Simulation summary

α-cristobalite SiO2(101) surface with 4.9 single silanol groups per nm², band of the Si-O stretch of OH bonded to Si (mixed with the bend of OH bonded to Si; motion of the slab's own bonds; the 2nd highest in wavenumber of 3 such; 3 modes per cell) at the reacting site after the step O-H* + SiPh(OMe)3 → O-SiPh(OMe)2* + MeOH, cell area 1.6 nm² by r²SCAN+rVV10 (remark: the product may have lower forms) => bond length averaged over the stretching bonds 1.622 Å, Cartesian force constant of the bonded pair projected onto the bond axis 27.3 eV/Å², fraction of the band's vibrational character from the assigned motion 55 %
clean amorphous InGaZnO4, C atom (bonded to 3 H and Al; one of 2 alike) of intact adsorbed AlMe2(OiPr), θ = 0.86 nm⁻² by r²SCAN ΔSCF on r²SCAN+rVV10 geometries (remark: not checked against measurements; one small patch, and a learned potential made the glass) => initial-state part of the C 1s shift (relative to C bonded to 3 H and Al in gaseous AlMe2(OiPr)) 0.11 eV